r2SCAN run on InGaZnO₄ in the amorphous phase, Ga atom (neighbours O at 1.91, 1.92, 2.04 and 2.08 Å; nearest metal In at 2.99 Å; 2.21 Å from the defect) with the most spin in its sphere at an O vacancy (charge +1; the missing O was bonded to 1 In and 2 Ga; nearest metals Ga at 2.2 Å, In at 2.3 Å, Ga at 2.9 Å, In at 2.9 Å and Zn at 3.6 Å) (remark: not checked against measurements; a learned potential made the glass; this method's Ga and In couplings were 30 to 70% too small in two measured radicals; the isotropic part lacks core polarization; this form is never the stable one in HSE06) finished: isotropic hyperfine parameter for ⁶⁹Ga = 1231 MHz, smallest-magnitude principal value of the ⁶⁹Ga hyperfine tensor = 1184 MHz, gallium-69 principal hyperfine parameter A of intermediate magnitude = 1187 MHz, largest-magnitude ⁶⁹Ga A-tensor principal component = 1323 MHz
PBE0-D3(BJ)//ωB97X-D3(BJ) run on dissociative electron capture by gaseous IrCl₂(OH) to form the IrCl₂⁻ anion and neutral OH (remark: not checked against measurements; a ground state's spin is unsure) finished: thermochemical onset at 0 K = -0.36 eV
RPBE//rev-vdW-DF2 run on CHOH* → COH* + H* on the Si-terminated Mo₃Si(110) surface (remark: not checked against measurements) finished: ΔE_r (each adsorbed species calculated separately) = 0.42 eV
transition-state theory on r2SCAN+rVV10 run on clean (100)-oriented TiN surface, reaction [C6H13S]* + MoCl5 → Cl* + [C6H13S]MoCl4 at a full inhibitor layer of hexanethiol (bound by HexSH → C6H13S* + ½ H2; 5.6 per nm²), lateral cell area 1.78 nm², under 10 Pa of gas (remark: not checked against measurements; a higher saddle may lie on the way; from a constrained structure, not a true saddle; with estimated vibrations) finished: log10 of the probability of reaction per gas-surface collision at 400 °C = -16.3
LAK ΔSCF on r2SCAN geometries run on amorphous 2:1:1 indium-gallium-zinc oxide, In atom (neighbours O at 2.06, 2.11, 2.12 and 2.24 Å; H at 1.81 Å; nearest metal Ga at 3.04 Å; 1.81 Å from the defect) at an O vacancy holding two H (charge +2; as one H on metal and a hydroxyl; the missing O was bonded to 3 In; nearest metals In at 1.9 Å, In at 2.1 Å, In at 2.3 Å, In at 3.1 Å and Ga at 3.3 Å) (remark: not checked against measurements; a learned potential made the glass; without the cell's charged background, about 0.2 eV higher per unit of positive charge) finished: In 3d binding energy relative to the average for indium in the defect-free film = 0.33 eV
optB88-vdW//rev-vdW-DF2 run on CHCHCCH₂O(a) → CHCHCCHO(a) + H(a) on the Ru(10-15) facet (remark: not checked against measurements) finished: ΔE_r (each adsorbed species calculated separately) = -0.35 eV
ωB97M-V//ωB97X-D3(BJ) run on gaseous TeHI, name: hydridoiodotellurium finished: cation energy change on optimisation from the neutral molecule's geometry = -0.01 eV, anion relaxation energy (E_relaxed − E_neutral geometry) = -1.04 eV
r2SCAN ΔSCF on r2SCAN+rVV10 geometries run on β-Si3N4(0001) with 6.0 NH2 and 6.0 NH per nm², Hf atom (in AlCl2H5HfN3; bonded to 3 N, and to 4 N of the surface) of the adsorbed product of the step Hf-N-H* + AlCl3 → Hf-N-AlCl2* + HCl (earlier: HfCl4 binds at N-H and loses Cl as HCl, then NH3 replaces the grafted group's Cl with NH2, releasing HCl (three times)), coverage 0.67 per nm² (remark: its lab check passed, but had no case like this; its calibration, in a metal, may not carry over; the product may have lower forms; less sure for a transition metal in a compound) finished: Hf 4f7/2 binding energy (referenced to the vacuum level of the adsorbate-free surface, calibrated to one measured line) = 19.36 eV
r2SCAN+rVV10 run on hydroxylated monoclinic ZrO2(-111), with 4.5 bridging OH per nm², reaction C4H12NOSi* + H* → C4H13NOSi at a full inhibitor layer of bis(dimethylamino)dimethylsilane (bound by SiMe2(NMe2)2 + H* → SiC4H12N* + C2H7N; 2.3 per nm²), 1.33 nm² cell finished: d_TS(H–O) of the bond formed in the reaction = 1.08 Å, d_TS(O–H) of the bond cleaved in the reaction = 1.50 Å, d_TS(N–Zr) of the bond cleaved in the reaction = 2.89 Å, d_TS(O–Zr) of the bond cleaved in the reaction = 2.27 Å, lower limit on the imaginary-mode wavenumber at the TS = 160 1/cm, ZPE correction to the barrier = -0.09 eV
ωB97M-V//r2SCAN+rVV10 run on α-cristobalite SiO2(101) with 4.9 single silanols per nm², etch step (*O)3SiF + H2O(g) → (*O)2SiF(OH) + *OH (H2O breaking the Si-O back bond), 1.63 nm² cell (remark: r2SCAN+rVV10 missed its lab check on barriers; a higher saddle may lie on the way) finished: ΔE‡ relative to the adsorbed state = 1.77 eV, E_TS relative to the separated reactants = 1.14 eV, reverse barrier = 0.69 eV
rev-vdW-DF2 on r2SCAN+rVV10 geometries run on one Pd atom on free-standing monolayer h-BN with a single B vacancy (remark: not checked against measurements; leaving the opening costs more) finished: activation energy for penetration of the sheet from the site where it lands = 1.55 eV
LAK ΔSCF on r2SCAN geometries run on In₂O₃ in the amorphous phase, In atom (neighbours O at 2.09, 2.12, 2.14, 2.22, 2.33 and 2.34 Å; nearest metal In at 3.37 Å; 2.57 Å from the defect) at interstitial H (charge +1; as a hydroxyl; nearest metals In at 2.5 Å, In at 2.6 Å, In at 2.7 Å, In at 2.8 Å and In at 3.0 Å) (remark: not checked against measurements; a learned potential made the glass; without the cell's charged background, about 0.2 eV higher per unit of positive charge) finished: In 3d binding energy relative to the average for indium in the defect-free film = -0.01 eV